Computed values

According to r²SCAN, tetragonal RuNiCu₄ in P4/mmm has a density of states within about 0.4 eV of the Fermi energy of 0.746 states/eV per atom.
According to PBEsol, a substitutional Zn impurity at the Au site in rhombohedral Ca₃Pd₈Au in R3m (1 in 4) has a density of states within about 0.4 eV of the Fermi energy of 0.541 states/eV per atom.
According to r²SCAN, a substitutional La impurity at the Sr site (site 3 of 3) in tetragonal Sr₅Au₄Ge in P4/mmm (1 in 20) has a density of states within about 0.4 eV of the Fermi energy of 0.562 states/eV per atom.
At the r²SCAN level, monoclinic CdCu₅As₂S₆Se₂ in Pm (far pair) shows a density of states within about 0.4 eV of the Fermi energy of 0.286 states/eV per atom and a pair interaction energy E_int (negative values indicate attraction) of -0.151 eV.
According to vdW-DF3-opt2, a substitutional Sn impurity at the Si site (site 1 of 2) in trigonal Nb₃WSi₂C₆ in P3m1 (1 in 6) has a density of states within about 0.4 eV of the Fermi energy of 0.436 states/eV per atom.
At the PBEsol level, a neutral Ta vacancy defect in rhombohedral HfTaC₂ in R-3m (28-atom cell) shows a density of states within about 0.4 eV of the Fermi energy of 0.242 states/eV per atom.
At the AM05 level, a substitutional Sc impurity at the Sr site in infinite-layer SrCuO₂ in P4/mmm (1 in 8) shows a density of states within about 0.4 eV of the Fermi energy of 0.183 states/eV per atom.
At the HSE06 level, a neutral Zn-on-Ga antisite in tetragonal TiRh₄Zn₂Ga in P4/mmm (32-atom cell) shows a density of states within about 0.4 eV of the Fermi energy of 0.209 states/eV per atom.
According to WC, orthorhombic Ag₂CuZn₃ in Cmmm has a density of states within about 0.4 eV of the Fermi energy of 0.238 states/eV per atom.
At the r²SCAN level, a substitutional P impurity at the Te site (site 1 of 6) in trigonal TiMo₃Se₂Te₆ in P3m1 (1 in 18) shows a density of states within about 0.4 eV of the Fermi energy of 0.313 states/eV per atom.
According to PBEsol, a substitutional Mn impurity at the Fe site (next to 2 Al and 12 Fe) in tetragonal Fe₃Al in P4/mmm (1 in 24) (remark: doubtful: it relaxed to a cell whose proportions differ from the given one's by over 8%) has a density of states within about 0.4 eV of the Fermi energy of 1.118 states/eV per atom, a spin polarisation near the Fermi level of 35.06 %, a net spin magnetisation per cell of 26.21 μ_B and a largest local magnetic moment (spin contribution) of 2.173 μ_B.
At the PBEsol level, monoclinic Sc₄SiAsS₂ in P2/m shows a density of states within about 0.4 eV of the Fermi energy of 0.291 states/eV per atom.